Simulation summary

According to r²SCAN, Cd4MgS2Se3 (Imm2, No. 44) has an effective mass of electrons of 0.15 m0.

According to PET-OMat-S (machine-learned potential), Mg3ZnS2Te2 (R3m) has a bulk modulus K of 43 GPa.

At the PET-OMat-S (machine-learned potential) level, CuPtSc (Cmcm, No. 63) shows a V/N of 16.7 Å³ per atom.

At the GGA-PBEsol level, Al2BiAsTe4 (P2/m) shows a ΔE_f of -0.07 eV per atom.

According to LDA, ordered Ge0.625Sn0.375 (P-4m2, No. 115) has an electronic density of states near the Fermi level (within about 0.2 eV) of 0.133 states/eV per atom.

According to PET-OMat-S (machine-learned potential), CuLi4NBrCl (Imm2, No. 44) has a V/N of 16.7 Å³ per atom.

According to HSE06+D3, BSF (Amm2) has a computed energy band gap of 3.79 eV.

At the mBEEF level, Lu2N (R-3m) (on the lattice of Sc2N) shows an electronic density of states near the Fermi level (within about 0.2 eV) of 0.510 states/eV per atom and a ⟨v_F⟩ of 4.246 10⁵ m/s.

According to vdW-DF3-opt1, GaAuCa2 (Fm-3m, No. 225) has a V/N of 23.1 Å³ per atom.

According to r²SCAN, GaCuPdBa (R3m, No. 160) ((0001) in-plane biaxial strain of -1.5%) (remark: without LO-TO splitting) has a highest Γ-point phonon frequency of 218 cm-1.

At the r²SCAN level, Al2NbCu (P4/mmm, No. 123) shows an electronic density of states near the Fermi level (within about 0.2 eV) of 0.258 states/eV per atom, a ⟨v_F⟩ of 6.130 10⁵ m/s, a Voigt–Reuss–Hill shear modulus of 94.73 GPa, a Young's modulus (Voigt–Reuss–Hill average) of 234.1 GPa, a single-crystal elastic constant C11 of 257.4 GPa and a single-crystal elastic constant C12 of 96.69 GPa.

At the r²SCAN level, Cs3RbS2 (P-4m2) (at 0.5 GPa) (remark: without LO-TO splitting) shows a highest Γ-point phonon frequency of 182 cm-1.

According to r2SCAN+SOC, VNi2 (Cmcm) has a computed energy band gap of 0.00 eV.

At the r²SCAN level, La2Ni3Ge (R-3m) shows a density of 8.357 g/cm^3, an average nearest-neighbour interatomic distance of 2.725 Å, a cell parameter a of 5.431 Å, a length of lattice vector c of 12.29 Å and a mean bond length between the Ni site and its 12 nearest neighbours of 2.875 Å.

According to vdW-DF3-opt1, Rh7Ti (Fm-3m, No. 225) has a ν_H of 0.256, a polycrystalline longitudinal sound velocity of 6.457 km s⁻¹, a transverse elastic wave velocity in the polycrystal of 3.700 km s⁻¹ and a θ_D^el of 510.8 K.

According to PET-MAD-S 1.6 (machine-learned potential), Ta6CN5 (P-31m, No. 162) has a V/N of 10.7 Å³ per atom.

According to r2SCAN-L, SnAuAgIn (I-4m2) has a V/N of 21.6 Å³ per atom.

At the optB88-vdW level, Al2Ga2PSb3 (Cm, No. 8) shows a computed energy band gap of 0.37 eV.

At the HSE06 level, TlBiS2 (thallium bismuth sulfide) (R3m, No. 160) shows a computed E_g (direct) of 1.133 eV. When TlBiS2 (R-3m) is measured, the band gap is 0.4 eV.

According to HSE06, Zn2NbTi (P4/mmm, No. 123) (uniaxial [100] strain of +2%, laterally clamped) has a softest optical mode frequency at q = 0 (negative if unstable) of 154.7 cm-1.

At the r²SCAN level, RhMoZrHf (F-43m, No. 216) shows a ΔE_f of -0.49 eV per atom.

At the optB86b-vdW level, Ca2Al3 (Fdd2) shows an electronic density of states near the Fermi level (within about 0.2 eV) of 0.487 states/eV per atom.

According to GGA-PBEsol, BiMgCsBr6 (P312, No. 149) (remark: without LO-TO splitting) has a highest Γ-point phonon frequency of 241 cm-1.

According to r²SCAN, PdSrH6 (R-3m, No. 166) (uniaxially strained by -1.5% along [0001]) has an elastic strain energy of 0.408 meV atom⁻¹ and a uniaxial stress (tension positive) of -0.840 GPa.

At the GGA-PBEsol level, Ta2Nb2CN3 (Pm, No. 6) shows an electronic density of states near the Fermi level (within about 0.2 eV) of 0.399 states/eV per atom, a Voigt–Reuss–Hill shear modulus of 217.4 GPa, a Young's modulus (Voigt–Reuss–Hill average) of 536.4 GPa, a ν_H of 0.234, a polycrystalline longitudinal sound velocity of 7.345 km s⁻¹ and a transverse elastic wave velocity in the polycrystal of 4.331 km s⁻¹.

According to GW (G0W0@r2SCAN), SnSr2S3Se (Ama2, No. 40) has a computed energy band gap of 3.79 eV.

At the r²SCAN level, PbTe3 (P4/mmm) shows a softest optical mode frequency at q = 0 (negative if unstable) of 33.62 cm-1.

According to HSE03, Sc2ZnO (R3m, No. 160) has a computed energy band gap of 0.00 eV.

At the GGA-PBEsol level, Al2CrMn3B4 (Cm, No. 8) shows a bulk modulus K of 243 GPa.

At the r²SCAN level, MgCa2PAs (Cmc21, No. 36) shows a reciprocal of the direction-averaged inverse hole effective mass of 1.101 m0, a Voigt–Reuss–Hill shear modulus of 33.87 GPa, a Young's modulus (Voigt–Reuss–Hill average) of 83.22 GPa, a ν_H of 0.229 and a polycrystalline longitudinal sound velocity of 5.817 km s⁻¹.

According to EAM (force field), Ti6MoW3Al2 (I4mm) (remark: doubtful: it relaxed to a cell whose proportions differ from the given one's by over 8%) has a transverse elastic wave velocity in the polycrystal of 2.676 km s⁻¹ and a θ_D^el of 347.4 K.

According to rev-vdW-DF2, Ni2LaGe (R-3m, No. 166) has a ΔE_f of -0.59 eV per atom.